DFT results

With HSE06 on r2SCAN geometries, we obtain for an amorphous multicomponent oxide with In, Ga and Zn cations in a mole ratio of 2:1:2 (defect-free) (remark: such values missed their lab check; a learned potential made the glass) a mean size of the quadrupole coupling C_Q of ⁶⁷Zn (highest of 7 quenched samples) of 24.6 MHz, a scatter (1σ) of the mean size of the quadrupole coupling C_Q of ⁶⁷Zn (over 7 quenched samples) of 1.9 MHz, a mean size of the quadrupole coupling C_Q of ⁷¹Ga (mean over 7 quenched samples) of 17.1 MHz, a mean size of the quadrupole coupling C_Q of ⁷¹Ga (lowest of 7 quenched samples) of 16.1 MHz, a mean size of the quadrupole coupling C_Q of ⁷¹Ga (highest of 7 quenched samples) of 19.1 MHz and a scatter (1σ) of the mean size of the quadrupole coupling C_Q of ⁷¹Ga (over 7 quenched samples) of 1.0 MHz. Calculations on the reaction SiH4* + F* → SiH3* + HF* on Si-terminated PtSi(011) (axes b < a < c) precovered with 5.1 F per nm² (1.58 nm² cell) with optB88-vdW//rev-vdW-DF2 (remark: not checked against measurements; it may split as it lands; the surface itself rearranges) yield a reaction energy (each species adsorbed separately) of 0.61 eV. With r2SCAN, we obtain for the Sc–F complex (Sc$_\text{Si}$–F$_\text{i}$) in 4H-carborundum (4H polytype, charge -2, on the Si site with 4 C at 1.88 to 1.89 Å) (remark: such values missed their lab check) an initial-state C 1s binding-energy shift from the perfect crystal (one atom 3.1 Å from the defect's centre) of -1.46 eV, an initial-state Si 2p binding-energy shift from the perfect crystal (one atom 3.1 Å from the defect's centre, the lower in value of 2 sorts there) of -0.98 eV, an initial-state Si 2p binding-energy shift from the perfect crystal (one atom 3.1 Å from the defect's centre, the higher in value of 2 sorts there) of -0.52 eV, an initial-state C 1s binding-energy shift from the perfect crystal (mean over 2 atoms 3.3 Å from the defect's centre) of -0.99 eV and an initial-state Si 2p binding-energy shift from the perfect crystal (mean over 2 atoms 3.4 Å from the defect's centre) of -1.13 eV. With optB88-vdW//rev-vdW-DF2, we obtain for SiH(CH$_3$)$_3$* dissociation into SiH(CH$_3$)$_2$* and CH$_3$* on Cu(111) (remark: not checked against measurements) a reaction energy (each species adsorbed separately) of 0.69 eV. Calculations on an O atom (bonded to 1 In and 2 Ga; 2.79 Å from the defect) at interstitial H (charge +1; as a hydroxyl; nearest metals Ga at 2.4 Å, Ga at 2.4 Å, In at 2.8 Å, In at 2.9 Å and Ga at 3.0 Å) in In-Ga-O in the amorphous phase (In:Ga at. ratio 1:1) with r2SCAN (remark: such values missed their lab check; a learned potential made the glass; includes a lasting rearrangement of the glass) yield a quadrupole coupling C_Q of ¹⁷O of -4.35 MHz and a field-gradient asymmetry η of 0.45. Calculations on MgZnO$_2$ (Pmc2₁) containing 6.6×10²⁰ cm⁻³ Si dopants on Zn sites (Si occupancy of 3.12% of the Zn sites) (ordered alloy, periodic array of neutral dopants, at the undoped r2SCAN lattice, no spin-orbit coupling) with LAK on r2SCAN geometries (remark: not checked against measurements) yield a shift of the valence band edge on doping (aligned at the host's cores) of 0.014 eV, a spectral weight kept by the valence band edge of 89 %, a share of the valence band edge on Si of 0.0 %, a shift of the conduction band edge on doping (aligned at the host's cores) of -0.078 eV, a spectral weight kept by the conduction band edge of 98 % and a share of the conduction band edge on Si of 0.8 %. With HSE06, we obtain for an As-vacancy complex (As$_\text{Ge}$–V$_\text{Ge}$) in diamond-cubic germanium [Fd$\bar{3}$m] (at the measured lattice, charge -2, spin 1/2, about Cs symmetry, nucleus: As with 3 Ge at 2.47 to 2.48 Å, part of the defect, 3.52 Å from the atom with the most spin) (remark: probably depends on the cell's size; sensitive to the k-mesh; the isotropic part lacks core polarization; in a test radical the isotropic part was over 25% off the all-electron value) a principal ⁷⁵As hyperfine value (smallest in size) of -10.3 MHz, a principal ⁷⁵As hyperfine value (middle in size) of -11.4 MHz and a principal ⁷⁵As hyperfine value (largest in size) of -11.8 MHz. With RPBE//r2SCAN+rVV10, we obtain for the etch reaction LaCl3(s) + iPrOH(g) → LaCl2(OiPr)(g) + HCl(g) of periodic bulk crystal of LaCl$_3$ [P63/m] (remark: only r2SCAN+rVV10 has a lab check's verdict) an overall reaction energy per atom removed of 1.91 eV. With HSE06, we obtain for the Mg–Si complex (Mg$_\text{Ga}$–Si$_\text{Ga}$) in monoclinic gallia (in its lowest form at each charge) (remark: not checked against measurements) a transition level above valence band (+1/0) of 0.49 eV, a pressure coefficient of the transition level's height above the valence band (+1/0) of -7 meV/GPa and a pressure coefficient of the transition level's depth below the conduction band (+1/0) of 54 meV/GPa. Calculations on the 24 Zn atoms in Ga-Zn-O in the amorphous phase (Ga:Zn at. ratio 2:1) (defect-free, quenched sample 4) with r2SCAN (remark: not checked against measurements; a learned potential made the glass) yield a standard deviation over atoms of the initial-state Zn 1s shift of 0.39 eV, a lowest initial-state Zn 1s binding-energy shift (relative to their mean) of -0.87 eV and a highest initial-state Zn 1s binding-energy shift (relative to their mean) of 0.71 eV. With HSE06 on r2SCAN geometries, we obtain for an In atom (bonded to 6 O; 3.96 Å from the defect) at interstitial H (charge +1; as a hydroxyl; nearest metals In at 2.6 Å, In at 2.6 Å, In at 2.6 Å, In at 2.7 Å and In at 2.8 Å) in amorphous In2O3 (remark: such values missed their lab check, which had only other elements; a learned potential made the glass) a quadrupole coupling C_Q of ¹¹⁵In of 187 MHz. With HSE06 on r2SCAN geometries, we obtain for an H atom (neighbours In at 1.77 Å (which has 5 O), In at 2.28 Å (6 O); nearest O at 2.25 and 2.55 Å) at an O vacancy holding two H (charge 0; as two H on metals; the missing O was bonded to 2 In and 1 Zn; nearest metals Zn at 1.9 Å, In at 2.2 Å, In at 2.4 Å, Zn at 3.2 Å and In at 3.4 Å) in amorphous In-Zn oxide (In:Zn = 5:1) (remark: such values missed their lab check, which had only other elements; a learned potential made the glass; the structure isn't a minimum in HSE06) a quadrupole coupling C_Q of ²H of 0.046 MHz and a field-gradient asymmetry η of 0.40. With r2SCAN+rVV10, we obtain for a free-standing (111) film of 5 cation layers cut from monoclinic (P21/c) Hf0.5Zr0.5O2 (Hf and Zr in alternate planes, with 4 × (O replaced by 2 F) on each face per 49 Å² cell) (remark: not checked against measurements) a mean bond length in cation layer 1 (counted from the surface, mean of both faces) of 2.091 Å, a mean bond length in cation layer 2 (counted from the surface, mean of both faces) of 2.135 Å and a mean bond length in cation layer 3 (counted from the surface, mean of both faces) of 2.133 Å. With r2SCAN on HSE06 geometries, we obtain for the Si–Ti complex (Si$_\text{Hf}$–Ti$_\text{Hf}$) in monoclinic hafnium dioxide (charge -1, spin 1/2, about C1 symmetry, nucleus: Hf with 7 O at 2.06 to 2.24 Å, 3.34 Å from the atom with the most spin) (remark: hardly checked against measurements for such a metal; the isotropic part lacks core polarization) an isotropic ¹⁷⁷Hf hyperfine coupling a of 5.82 MHz and an axial ¹⁷⁷Hf hyperfine coupling b (A∥ = a + 2b) of -0.18 MHz. Calculations on Zn$_2$SnO$_4$ (P$_{4122}$) with Hf at 6.25% of the Sn positions and a dopant density of 7.7×10^20 cm^-3 (periodic array of neutral dopants, at the undoped r2SCAN lattice, no spin-orbit coupling) with r2SCAN (remark: not checked against measurements) yield a band velocity relative to the undoped band's (corrected for the array's band folding, conduction band, at the level that one electron per dopant would reach) of 0.99, a spectral weight kept by the unfolded band (conduction band, at the level that one electron per dopant would reach) of 98 %, a share of the band on Hf (conduction band, at the level that one electron per dopant would reach) of 0.3 % and a share of the band on the replaced atom before doping (conduction band, at the level that one electron per dopant would reach) of 1.3 %. Calculations on Ni on Zn's site in MgZnO2 [Pmc21] (an ordered alloy) with r2SCAN yield a unpaired electrons (charge +1) of 3, a unpaired electrons (charge 0) of 2, a local moment on the Ni atom (charge +1, in its PAW sphere) of 1.95 μB and a local moment on the Ni atom (charge 0, in its PAW sphere) of 1.68 μB. With HSE06, we obtain for the Be–Mn complex (Be$_\text{Ga}$–Mn$_\text{Ga}$) in wurtzite gallium(III) nitride [P6$_3$mc] (charge +1, spin 1, about Cs symmetry, nucleus: Ga with 4 N at 1.92 to 2.02 Å, 3.16 Å from the atom with the most spin, mean of 2 alike) (remark: the isotropic part lacks core polarization) a principal ⁶⁹Ga hyperfine value (smallest in size) of 34.1 MHz, a principal ⁶⁹Ga hyperfine value (middle in size) of 34.3 MHz and a principal ⁶⁹Ga hyperfine value (largest in size) of 40.0 MHz. Calculations on an ordered monolayer of the amine C8H19N (R-NH2 → RNH2*, R = octyl) on bare WC(0001), ending in W (5.47 molecules per nm², 2 per cell) with rev-vdW-DF2 (remark: this kind of calculation missed its lab check) yield a monolayer thickness (from the uncoated surface's top atom to the molecules', not counting H) of 11.7 Å. With LAK ΔSCF on r2SCAN geometries, we obtain for an O atom (neighbours Zn at 1.99 Å (which has 4 O), Zn at 2.03 Å (4 O), In at 2.11 Å (5 O), In at 2.12 Å (5 O); 2.42 Å from the defect) at interstitial H (charge -1; as H on metal; nearest metals Zn at 1.8 Å, In at 2.0 Å, Zn at 2.6 Å, Ga at 2.8 Å and Ga at 2.9 Å) in amorphous multicomponent oxide with In, Ga and Zn cations in a mole ratio of 1:3:2 (remark: not checked against measurements; a learned potential made the glass; usually not the lowest form at this charge; without the cell's charged background, about 0.2 eV higher per unit of positive charge) a core-level O 1s binding-energy shift (relative to its element's mean in the defect-free film) of -0.88 eV. Calculations on the surface reaction Si$_2$H$_6$(ads) → 2 SiH$_3$(ads) on Ir(111) with 3.1 preadsorbed acetylacetonate ligands per nm² (1.61 nm² cell, acac: acetylacetonate) with r2SCAN+rVV10//rev-vdW-DF2 (remark: the same calculation in rev-vdW-DF2 missed its lab check on clean surfaces' barriers; it may split as it lands; the layer has a lower arrangement that the search missed; the layer rearranges into a higher form than its reference, and a lower one may exist; the search may have missed a lower arrangement of the layer; the path may rise further; only an estimate, as no saddle converged) yield an activation barrier from the adsorbed reactant of 0.45 eV. Calculations on the Zn–H complex (Zn$_\text{Al}$–H$_\text{i}$) in corundum (aluminium oxide) (charge +2, spin 1, about C1 symmetry) with DD-PBE0 on HSE06 geometries yield a net spin on all the Al atoms of -0.04 electrons, a net spin on all the H atoms of 0.00 electrons, a net spin on all the O atoms of 2.04 electrons and a net spin on all the Zn atoms of 0.00 electrons. Calculations on the reaction Co(CH2CHCH2)(CO)3(g) + 6 H2O(g) → Co(s) + 3 CO2(g) + 3 CO(g) + 17/2 H2(g) with RPBE//rev-vdW-DF2 (remark: this method missed its lab check, putting depositions too far uphill) yield an electronic reaction energy of 4.59 eV, a reaction free energy with each gas at 1 bar (200 °C) of -1.21 eV, a reaction free energy with each gas at 1 bar (300 °C) of -2.08 eV and a reaction free energy with each gas at 1 bar (400 °C) of -2.96 eV. With RPBE//rev-vdW-DF2, we obtain for H elimination from adsorbed SiH$_3$CH$_3$ to adsorbed SiH$_2$CH$_3$ on Si-terminated CoSi$_2$(111) carrying 3.4 EtCp/nm² (1.49 nm² cell) (remark: the layer has a lower arrangement that the search missed; the barrier may be too high, as the path starts above the reactants' lowest state) an energy of the transition state relative to the gas-phase reactant of 2.24 eV. Calculations on In on Si's site in IrSi [Pnma] (rich limits set by the pure elements or spontaneous vacancies, ignoring other compounds) with PBEsol on r2SCAN geometries (remark: not checked against measurements) yield a solution energy (Ir-rich, In from bulk In) of 0.56 eV and a solution energy (Si-rich, In from bulk In) of 2.02 eV.